{"formula": "B-ditantalum pentoxide", "case": "Pt_{Ta}", "xc": "DD-RSH-CAM", "shortest Pt–O bond length, q = -3 [angstrom]": 1.97, "Δr(Pt) from the lattice site, q = -3 [angstrom]": 0.25}
{"formula": "ZrO2", "sg": "P42/nmc", "case": "Pt on Zr's site", "xc": "HSE06", "shortest Pt–O bond length, q = -4 [angstrom]": 1.96, "Δr(Pt) from the lattice site, q = -4 [angstrom]": 1.25}
{"formula": "magnesium monoxide (MgO)", "case": "Pt_{i}", "xc": "DD-RSH-CAM", "remark": "the guest may have taken a host atom's site", "shortest Pt–O bond length, q = +4 [angstrom]": 1.96}
{"formula": "quartz (silicon(IV) oxide)", "sg": "P3221, #154", "case": "Pt_{Si}", "xc": "r²SCAN", "shortest Pt–O bond length, q = -2 [angstrom]": 2.03, "Δr(Pt) from the lattice site, q = -2 [angstrom]": 0.02, "shortest Pt–O bond length, q = -4 [angstrom]": 2.04, "Δr(Pt) from the lattice site, q = -4 [angstrom]": 1.30}
{"formula": "IGZO (ZnInGaO4)", "sg": "R3m, #160", "case": "Pt_{Zn}", "xc": "DD-RSH-CAM", "shortest Pt–O bond length, q = +4 [angstrom]": 1.79, "Δr(Pt) from the lattice site, q = +4 [angstrom]": 0.19, "shortest Pt–O bond length, q = +3 [angstrom]": 1.88, "Δr(Pt) from the lattice site, q = +3 [angstrom]": 0.21, "shortest Pt–O bond length, q = +2 [angstrom]": 1.98, "Δr(Pt) from the lattice site, q = +2 [angstrom]": 0.19}
{"formula": "rhombohedral lanthanum aluminium oxide", "sg": "R-3c, #167", "case": "Pt_{Al}", "xc": "HSE06", "remark": "this charge state isn't settled", "shortest Pt–O bond length, q = +2 [angstrom]": 1.92, "Δr(Pt) from the lattice site, q = +2 [angstrom]": 0.00, "shortest Pt–O bond length, q = +1 [angstrom]": 1.97, "Δr(Pt) from the lattice site, q = +1 [angstrom]": 0.00, "shortest Pt–O bond length, q = 0 [angstrom]": 2.00, "Δr(Pt) from the lattice site, q = 0 [angstrom]": 0.00}